DFT-LDA gives a neutral gold vacancy (VAu) (site 1 of 5) in Au5Sr4Ge3 (No. 8) (36-atom simulation cell, with respect to the elemental phases) (remark: doubtful: it includes the strain energy of another functional's geometry) a formation energy of 1.44 eV. HSE predicts that a neutral Se-on-Te antisite in ZrPtSe2Te2 (P-3m1) (24-atom cell) has a density of states within about 0.4 eV of the Fermi level of 0.189 states/eV per atom. HISS predicts that SnCuCa (No. 62) has a density of states within about 0.4 eV of the Fermi level of 0.331 states/eV per atom. HSE gives an Ir5MoV4(101) slab (No. 123) (8.1 Å thick film) a density of states within about 0.2 eV of the Fermi level of 0.610 states/eV per atom. GGA-PBEsol gives a Sn2PdLa8(001) slab (No. 12) (12.9 Å thick film) a mean distance to the nearest neighbour of 3.086 Å, a distance between the film's outermost nuclei of 11.85 Å and a shortest distance between two atoms of 2.792 Å. GGA-PBEsol gives La3Pd2CuIn3 (P-62m) a lowest optical phonon at the zone centre (negative if imaginary) of 79.29 cm⁻¹. GGA-PBEsol predicts that a neutral Ge-on-Ir antisite in TiMnIrGe (F-43m) (32-atom cell, from the pure elements) has a formation energy of 2.94 eV. r2SCAN+rVV10 gives cadmium replacing tantalum (CdTa) (3-fold site) in hexagonal perovskite Ta4Ba5O15 (on 1 of 4 sublattice sites) a substitution energy of 11.96 eV. HISS gives a barytocalcite Ba0.5Ca0.5CO3(010) slab (7.8 Å thick film) an ionization energy of 7.46 eV. r²SCAN gives Fe6SiGe2 (P-62m) a formation energy of -0.08 eV per atom. r²SCAN gives WTiMo2Se7S (P1) (far pair) a density of states within about 0.4 eV of the Fermi level of 0.327 states/eV per atom. GGA-PBEsol gives a thin film exposing the (10-10) face of NiCo5Fe6 (film thickness ~10 Å, {211}-oriented with respect to the parent cubic axes, Pt in place of the outermost Fe) a magnetic moment of 1.89 μB per atom. r²SCAN predicts that HfLu4N4 (No. 87) has a formation energy of -1.80 eV per atom. MACE-MPA-0 (machine-learned potential) gives CoY3Te (No. 11) a volume of 26.1 Å³ per atom. HSE12s gives Al5InSc6 (No. 12) a density of states within about 0.4 eV of the Fermi level of 0.395 states/eV per atom. r2SCAN+rVV10 predicts that CoPt2Ni (Pmm2) has a density of states within about 0.4 eV of the Fermi level of 0.922 states/eV per atom, a spin polarisation near the Fermi level of -62.82 % and a largest spin moment on one atom of 2.185 μB. r2SCAN+rVV10 gives WHfO4 (No. 109) a density of states within about 0.4 eV of the Fermi level of 0.353 states/eV per atom. DFT-LDA gives a SrNa2O2(11-20) slab (No. 164) (5.6 Å thick film) (remark: doubtful: it includes the strain energy of another functional's geometry) a surface energy of 1.15 J/m². HSE predicts that the (100) surface of HfVGa (P4/nmm) (7.4 Å film) has a work function of 3.78 eV. GGA-PBEsol predicts that neutral antisite hafnium on the titanium sublattice (HfTi) (site 2 of 2) in ordered Hf0.25Ti0.75MoC2 (No. 10) (32-atom supercell) has a density of states within about 0.4 eV of the Fermi level of 0.329 states/eV per atom. r2SCAN+rVV10 predicts that Al2GaTe3 (No. 12) has a hole mass (harmonic mean over directions) of 0.478 m_e. HSE gives the (100) surface of BaSrZnP2 (Cmc21) (4.2 Å film) a calculated band gap of 1.49 eV. HSE predicts that a neutral Fe-on-Cr antisite in CrFe2GaC (P4/mmm) (30-atom cell) has a density of states within about 0.4 eV of the Fermi level of 0.326 states/eV per atom, a spin polarisation near the Fermi level of -15.08 %, a net spin moment of the cell of 45.21 μB and a largest spin moment on one atom of 2.603 μB. DFT-LDA predicts that a neutral Sn vacancy (6-fold site) in Sn3O4 (Pbam) (42-atom cell, Sn-rich) (remark: doubtful: it includes the strain energy of another functional's geometry) has a formation energy of 4.42 eV. r²SCAN gives neutral antisite arsenic on the antimony sublattice (AsSb) in ordered ScAs0.5Sb0.5 (No. 194) (32-atom supercell) a mean outward shift of the defect site's first shell of neighbours of -0.101 Å and a largest shift of a host atom of 0.101 Å. r²SCAN predicts that a nanosheet of nickel phosphorus triselenide (NiPSe3) (No. 12) (thickness 1 layer) (remark: not the ground state) has an ionization energy of 5.21 eV. HISS predicts that KScS2 (R-3m) has a calculated smallest direct gap of 4.324 eV. mBEEF predicts that an AlAg6(001) slab (No. 12) (6.3 Å thick film) has a density of states within about 0.2 eV of the Fermi level of 0.295 states/eV per atom. optB88-vdW predicts that a CuPdZrMg(110) slab (No. 216) (13.6 Å thick film) has a calculated band gap of 0.00 eV. PET-MAD-S 1.6 (machine-learned potential) gives MoNbTaP3 (No. 38) a volume of 15.4 Å³ per atom. r²SCAN gives gold replacing aluminum (AuAl) in corundum (aluminum(III) oxide) (on 1 of 16 sublattice sites) a substitution energy of 10.93 eV. HSE predicts that aluminum replacing silicon (AlSi) in Ti3SiN2 (No. 194) (on 1 of 8 sublattice sites) has a substitution energy of -0.08 eV.